| compound | space group | system | method | result |
|---|---|---|---|---|
| MnMo₂S₄ | C2/m | - | DFT (r2SCAN) | modulus of rigidity 54 GPa; tensile modulus 134 GPa |
| CaPdF₄ | I4/mcm | - | HSE06, on the structure from r2SCAN+rVV10, of the electrons alone, at long wavelengths | n (HSE06) 1.599; Δn (HSE06) 0.059 |
| YAuGe | P6₃mc | - | DFT (r2SCAN) | modulus of rigidity 48 GPa; tensile modulus 125 GPa |
| silicon monosulfide (SiS) | Cmc2₁ | - | rev-vdW-DF2 | net magnetic moment μ 0.0 Bohr magnetons per atom |
| calcium azide (Ca(N₃)₂) | Fddd | - | B3LYP | net magnetic moment μ 0.0 Bohr magnetons per atom |
| LaAg₂Al₃ | P6/mmm | - | r2SCAN, with independent particles | 248 nm k value of the film 2.53; real part of the film's complex refractive index at 248 nm 1.33 |
| Ba3W2O9 | R-3c | temperature: 900, bands: hse06, carriers: electrons, doping: 19 | AMSET without the carriers' screening of phonons (r2SCAN's bands fitted to HSE06's, without spin-orbit coupling) | AMSET-calculated electron mobility μe at 900 K 0.0 cm² V⁻¹ s⁻¹; electron mobility μe at 900 K along the second-highest-mobility axis (AMSET) 0.0 cm² V⁻¹ s⁻¹; ratio of POP to total scattering rate for electrons in the pristine crystal at T = 900 K 99 %; Fröhlich scattering rate for electrons in the pristine material at 900 K 1732.6 per ps; AMSET carrier mobility at an n-type doping level of 10¹⁹ cm⁻³ and T = 900 K 0.0 cm² V⁻¹ s⁻¹; electrical conductivity σ calculated with AMSET for 10¹⁹ cm⁻³ electron doping at 900 K 0.00 S/cm |
| Fe₅Ir₄ | I4/mmm | - | DFT (r2SCAN) | mass per unit volume 14.58 g/cm³; energy relative to the most stable decomposition products 40 meV atom⁻¹; cohesive energy Ec 5.91 eV atom⁻¹; D(EF) 0.38 per eV per atom |
| Tm₂In₃(121) surface | P4/m | - | DFT (r2SCAN) | electron work function 3.9 eV |
| Ti₂NbO | Cmmm | - | isotropic Eliashberg theory in r2SCAN | superconducting critical temperature Tc from the isotropic Eliashberg equations 0.0 K |
| Ba6ZrS8 | Fm-3m | - | DFT (r2SCAN) | modulus of rigidity 25 GPa; tensile modulus 63 GPa |
| Ba₄Pd₅PtP₆ | Immm | - | DFT (r2SCAN) | volume 21 Å³ per atom |
| GaAl3As4 | P-43m | - | r2SCAN+rVV10 | mass per unit volume 4.13 g/cm³; energy relative to the most stable decomposition products 3 meV atom⁻¹; cohesive energy Ec 3.88 eV atom⁻¹ |
| Y₃N₂ | R-3m | - | r2SCAN+rVV10 | mass per unit volume 5.34 g/cm³; energy relative to the most stable decomposition products 32 meV atom⁻¹; cohesive energy Ec 6.12 eV atom⁻¹; D(EF) 0.39 per eV per atom |
| double perovskite Sr₂LaBiO₆ | - | - | DFT (r2SCAN) | modulus of rigidity 53 GPa; tensile modulus 139 GPa |
| CaCu₆Ge₂ | P4/mmm | - | DFT (r2SCAN) | ratio of the second-largest to the largest principal plasma energy 1; α_sol (flat surface) 34 %; daylight transmittance at a film thickness of 200 nm 0.00 %; negative of the ratio of the real to the imaginary part of the permittivity at 555 nm 0.51; spectral reflectance at 555 nm 59 %; absolute reflectance anisotropy between polarizations at 555 nm 15 points |
| K₂InSb(110) surface | Pbcm | - | DFT (r2SCAN) | IP 2.4 eV |
| BiCuTe₂ | P3m1 | - | hybrid DFT (HSE06) | calculated smallest valence-to-conduction band separation at the same k-point 1.04 eV |
| SrAlSi | P-6m2 | - | DFT (r2SCAN) | volume 25 Å³ per atom |
| B20 rhenium monosilicide(321) surface | - | - | DFT (r2SCAN) | surface formation energy 2.6 J/m² |
| Ba₄LaO(BO₃)₃ | Cm | - | DFT (r2SCAN) | bulk modulus B 78 GPa |
| Zr5Si3N | P63/mcm | - | DFT (r2SCAN) | mass per unit volume 6.04 g/cm³; energy relative to the most stable decomposition products 0 meV atom⁻¹; cohesive energy Ec 6.41 eV atom⁻¹; D(EF) 0.36 per eV per atom |
| Zn₃MnFe₈O₁₆ | P-4m2 | - | r2SCAN+U, for one domain at 0 K | unsigned longitudinal piezoelectric modulus d in the c direction 0.0 pC/N |
| Na₂LaYF₈ | I-4 | - | hybrid DFT (HSE06) | ΔHf -3.9 eV atom⁻¹ |